{"formula": "GaN(10-10) fully covered with Ga–NH2 and N–H groups (one adsorbate per top-layer Ga or N)", "case": "band of the antisymmetric C-H stretch of CH3 bonded to Si (6 modes per cell) at the reacting site after the step N-H* + SiMe3(NMe2) → N-SiMe3* + HNMe2, 1.0 nm² cell", "xc": "DFT (PBEsol)", "remark": "another conformer than in r2SCAN+rVV10; the product may have lower forms", "average bond length for the stretching mode [Å]": 1.105}
{"formula": "iridium", "sg": "Fm-3m", "case": "F randomly substituted for Ir, 5.8 per 100 lattice sites", "xc": "DFT (PBEsol)", "remark": "many defects may have changed form on relaxing", "closest F···F contact [Å]": 2.16, "shortest F–Ir distance [Å]": 2.06, "closest Ir···Ir contact [Å]": 2.57}
{"formula": "α-cristobalite SiO2(101) surface with 4.9 single silanol groups per nm²", "case": "band of the O-C stretch of CH3 bonded to O (the lower in wavenumber of 2 such; one mode per cell) at the reacting site after the step O-Hf(OMe)3* → O-HfH(OMe)2* + H2C=O (earlier: Hf(OMe)4 monomer binds at O-H and loses OMe as MeOH), 1.6 nm² cell", "xc": "DFT (PBEsol)", "remark": "not checked against measurements; another conformer than in r2SCAN+rVV10; the product may have lower forms; rough, from few k-points", "per-cell infrared absorption intensity summed over x and y in the surface plane [km/mol]": 310}
{"formula": "decomposition of adsorbed CNH to adsorbed NH and adsorbed atomic carbon on Si/Ti-terminated Ti5Si3(0001)", "xc": "r2SCAN+rVV10//rev-vdW-DF2", "remark": "the same calculation in rev-vdW-DF2 missed its lab check; run without spin, with rev-vdW-DF2's change with spin added; the program warned about an electronic state; an adsorbed atom has sunk below the surface; no saddle was found on the path", "activation energy along the proposed path, from the adsorbed reactant [eV]": 0.01}
{"formula": "titanium aluminum nitride Ti2AlN", "sg": "P63/mmc", "case": "O bound to the N vacancy, O next to 6 Ti", "xc": "r2SCAN meta-GGA", "nearest O–Ti separation [Å]": 2.11, "d(O–V_N) with the vacancy at the nearest ideal N site [Å]": 0.00}
{"formula": "W at the Cu(111)/TaN(0001) coincidence interface with N-terminated WC-type TaN", "case": "most stable site, one solute atom per 0.66 nm², matched at 4:3 surface cells, rotated by 30°, TaN strained by -0.6% and -0.6%", "xc": "r2SCAN meta-GGA", "remark": "an idealized interface, with no sites tried inside the TaN; the two sides sheared, so it depends on the coverage", "smallest W-N spacing around the W solute [Å]": 1.95, "smallest W-Cu spacing around the W solute [Å]": 2.58, "W solute charge from Bader analysis [e]": 1.56, "m_Hirshfeld of the W solute [Bohr magnetons]": 0.00, "Voronoi polyhedral volume of the W solute atom [Å^3]": 11.0}
{"formula": "polar orthorhombic hafnium(IV) oxide", "sg": "Pca21", "case": "F(O)–F(O) complex, charge -1, spin 1/2, on the O site with 3 Hf at a mean 2.10 Å and the O site with 4 Hf at a mean 2.18 Å, about C1 symmetry, nucleus: Hf with 6 O at 2.07 to 2.42 Å, with the most spin", "xc": "PBEsol on HSE06 geometries", "remark": "hardly checked against measurements for such a metal; this charge is never the stable one; the electron may be partly the host's own; the orbital term is left out, and may be large; the isotropic part lacks core polarization", "A_iso(¹⁷⁷Hf) [MHz]": 4.20, "dipolar ¹⁷⁷Hf hyperfine coupling constant T (A∥ = a_iso + 2T) [MHz]": 4.52}
{"formula": "cobalt disilicide", "sg": "Fm-3m", "case": "Cr(i) defect", "xc": "PBEsol on r2SCAN geometries", "magnetic moment on the Cr atom [Bohr magnetons]": 1.11}
{"formula": "the intermediate in the aqueous cleavage of the Ge-Si bond of Ge(SiH3)(OH)2-SiH3 (a cluster model of SiGe) by HF", "case": "4 further explicit waters, etchant at 1 mol/L, direct path with no adduct; at this point: with the bond broken and a new group on the center", "xc": "ωB97M-V/SMD//B3LYP-D4", "intrinsic atomic orbital (IAO) charge on the Ge center [e]": 1.37, "leaving-silicon IAO charge [e]": -0.27, "Ge–F Wiberg index for the newly created bond": 0.63}
{"formula": "clean Si(001)-2x1", "case": "neutral S atom on Si's site, 2.36 nm² cell", "xc": "HSE06-D3(BJ)//r2SCAN+rVV10", "remark": "r2SCAN+rVV10 missed its lab check; includes a rearrangement of the surface; its electronic state is in doubt; the reference's carrier lies at the surface, so it depends on that one's depth", "third-layer segregation energy between the dimer rows, referenced to the ninth layer, negative if favourable [eV]": -0.26, "E_seg(9→4), site below a dimer row, negative = favourable [eV]": -1.52}
{"formula": "wurtzite AlN", "sg": "P63mc", "case": "Mg on Al's site next to Y on Al's site, charge +1, spin 1, about C1 symmetry, nucleus: N with 3 Al at 1.90 to 1.94 Å and 1 Mg at 2.11 Å, 3.09 Å from the atom with the most spin", "xc": "HSE06 hybrid DFT", "integrated p spin density inside the atomic PAW sphere [electrons]": 0.449}
{"formula": "ZB indium monophosphide", "case": "P(i) defect, charge 0, Cs symmetry, local vibrational mode: the 2nd highest of 3 found about its light atoms, in a phonon gap", "xc": "r2SCAN meta-GGA", "remark": "its lab check passed, but had no case like this", "harmonic wavenumber [cm⁻¹]": 275, "harmonic vibrational frequency (64-site supercell, single k-point) [cm⁻¹]": 280}
{"formula": "HfO2/SiO2 on strained Si0.5Ge0.5(001) lattice-matched in plane to Si", "case": "O atom (bonded to 1 Si at 1.66 Å and 1 P at 1.66 Å with an angle of 151°; bonded to the added P; 0.1 Å into the Si0.5Ge0.5 from the Si0.5Ge0.5/SiO2 interface at the channel's upper face) at a Si dangling bond (backed by one Ge, one O and one Si) with P in place of the Si (charge 0; 0.5 Å into the Si0.5Ge0.5 from the Si0.5Ge0.5/SiO2 interface at the channel's upper face) in a stack", "xc": "r2SCAN ΔSCF on HSE06 geometries", "remark": "atoms' shifts narrowly missed their lab check; one small model of the interface; the alloy is an ordered stand-in", "O 1s binding energy shift with respect to the same atom without the defect [eV]": 0.10}
{"formula": "the gas-phase protolysis Pt(CH3O)(MeCp)(CH3)2 + CH3OH → Pt(CH3O)2(MeCp)(CH3) + CH4", "xc": "ωB97M-V//ωB97X-D3(BJ)", "Eckart κ(T) for the highest transition state at T = 100 °C": 2.1, "Eckart κ(T) for the highest transition state at T = 200 °C": 1.5, "Eckart κ(T) for the highest transition state at T = 300 °C": 1.3, "Eckart κ(T) for the highest transition state at T = 400 °C": 1.2}
{"formula": "elemental ruthenium", "sg": "P63/mmc", "case": "(0001) cleavage with Os replacing Ru atoms at the fracture plane, 3.95 Os per nm² or 1 per 4 primitive cells of the plane, neutral cell, cut between atomic planes 2.13 Å apart", "xc": "r2SCAN meta-GGA", "remark": "not checked against measurements", "change in unrelaxed cleavage energy per Os atom with respect to the pristine crystal [eV]": 0.11, "ideal cleavage strength (rigid separation) [GPa]": 40.5, "relative change in maximum cleavage stress compared with the pristine crystal [%]": 2.2}
{"formula": "HF-mediated splitting of the Ge–O bond in the GeF3-OSi(OH)3 cluster model of germanium silicate in aqueous media", "case": "3 further explicit waters, etchant at 1 mol/L, associative path", "xc": "LC-ωPBE-D3(BJ)/SMD//B3LYP-D4", "remark": "this method missed its lab check", "product-complex free energy at 25 °C, referenced to the free reactants [kJ mol⁻¹]": -44.2}
{"formula": "oxidation of the germanium model compound GeH2(OH)–GeH3 at its Ge–Ge bond by the ClO⁻ anion in water", "case": "3 further explicit waters, etchant at 1 mol/L, multistep oxidation", "xc": "PBE0-D3(BJ)/SMD//B3LYP-D4", "remark": "this method missed its lab check; the change with temperature is unreliable; only the oxidant's O transfer was searched, and its Cl transfer may be much faster; ωB97M-V's barriers for Ge and SiGe are far above those from measured etch rates", "log10(k_Eyring/s⁻¹) per bond at 80 °C with 1 mol/L etchant": -0.5}
{"formula": "Sr-doped polar orthorhombic Hf0.25Zr0.75O2 (Pca2₁) with Sr on 3.12% of cation sites and charge-compensating vacancies on 1.56% of O sites", "case": "stress-free, one quasi-random Zr24Hf7SrO63 cell, lowest unconstrained path found for polarization reversal in 32 formula units", "xc": "HSE06 on r2SCAN+rVV10 geometries", "remark": "not checked against measurements", "barrier height for polarization switching [meV per formula unit]": 31.5}
{"formula": "In-Zn-O in the amorphous phase (In:Zn at. ratio 5:1)", "case": "O atom (of a hydroxyl; neighbours In at 2.22 Å (which has 6 O), In at 2.29 Å (5 O), In at 2.40 Å (6 O); H at 0.972 Å; 0.97 Å from the defect) at interstitial H (charge -1; as a hydroxyl; nearest metals Zn at 2.6 Å, In at 2.6 Å, In at 2.7 Å, In at 2.8 Å and In at 2.8 Å)", "xc": "r2SCAN ΔSCF", "remark": "a learned potential made the glass; it may ionize in a larger cell; metals trap two of the electrons, and in HSE06 such forms are almost never as stable as charge +1; includes a lasting rearrangement of the glass; without the cell's charged background, about 0.2 eV higher per unit of positive charge", "core-electron binding energy shift ΔCEBE of O 1s from the O mean in the defect-free film [eV]": 1.31}
{"formula": "otherwise uncovered (110) surface of GaSb", "case": "reaction CH3* + H* → CH4(g) (recombinative desorption) at two bonded surface atoms (Ga-CH3 and Sb-H), 1.58 nm² cell", "xc": "r2SCAN+rVV10", "remark": "not checked against measurements", "energy change of reaction, final state = separated products [eV]": -0.36, "surface reaction energy excluding product desorption [eV]": -0.53, "E_des of the gaseous product [eV]": 0.18}
{"formula": "solid BiGa(tBu)3(Et)3", "case": "molecular crystal, space group P21/c, 4 formula units per primitive cell", "xc": "PBE0-D4//rev-vdW-DF2", "remark": "the same calculation in rev-vdW-DF2 missed its lab check on differences between like compounds", "static-lattice sublimation energy [kJ mol⁻¹]": 105.5, "subl. enthalpy (298 K, ΔE_static − 2RT approximation) [kJ mol⁻¹]": 100.6, "D4 term of the sublimation energy excluding zero-point and thermal effects [kJ mol⁻¹]": 121.6}
{"formula": "amorphous Al2O3 with 7.2 OH groups/nm²", "case": "C atom (bonded to 3 H and C; one of 8 alike) of intact adsorbed Hf(OiPr)4, coverage 0.45 per nm²", "xc": "PBEsol ΔSCF on r2SCAN+rVV10 geometries", "remark": "its lab check passed, but had no case like this; one small patch, and a learned potential made the glass; the surface is metastable, as it has a lower form", "C 1s core ionization energy (relative to the vacuum level of the surface with no adsorbate, calibrated using one experimental peak) [eV]": 289.41}
{"formula": "monoclinic (P21/c) Hf0.5Zr0.5O2 with Y on 6.25% of the cation sites and H on 3.12% of the anion sites", "case": "stress-free, one quasi-random Hf15Zr15Y2O62H2 cell", "xc": "DFT (PBEsol)", "average clamped static dielectric constant": 18.8, "minimum principal value of the static relative permittivity tensor at fixed strain": 15.7, "intermediate principal static dielectric constant (strain-clamped)": 19.6, "maximum principal static dielectric constant, strain-clamped": 21.2}
{"formula": "wurtzite-structure AlN containing 16.7 at.% zinc and 16.7 at.% hafnium relative to total cations", "case": "(0001) film at -2% biaxial strain, one quasi-random Al32Zn8Hf8N48 cell, uniform polarization reversal through the layered hexagonal structure", "xc": "r2SCAN meta-GGA", "remark": "not checked against measurements", "barrier height for polarization switching [meV per formula unit]": 456.2, "energy of the switched state relative to the initial state, with the dopant sites unchanged [meV per formula unit]": -8.0, "c-axis spontaneous polarization, half the polarization change on switching [μC cm⁻²]": 131.5}